First-principles data

[r2SCAN+rVV10] Si0.5Ge0.5(100)-(2×1), with one H on each dimer atom, C atom (in C2H6Al; bonded to 3 H and Al; one of 2 alike) of the adsorbed product of the step Si-H* + AlMe3 → Si-AlMe2* + CH4, coverage 0.82 per nm² (remark: one random arrangement of the alloy; the product may have lower forms): shortest bond length C-H = 1.09 Å, longest bond length C-H = 1.10 Å, bond length C-Al = 1.95 Å, height above the adsorbate-free surface's top heavy atom = 3.7 Å
[r2SCAN+rVV10] clean InN(10-10), reaction In(CH3)3(g) → In(CH3)2* + CH3* (dissociative adsorption; In(CH3)2 goes to the N atom and CH3 to the In atom) at two top atoms that face each other across a trough (bare In and bare N), 1.61 nm² cell: length of the new In-N bond in the product = 2.18 Å, length of the new C-In bond in the product = 2.20 Å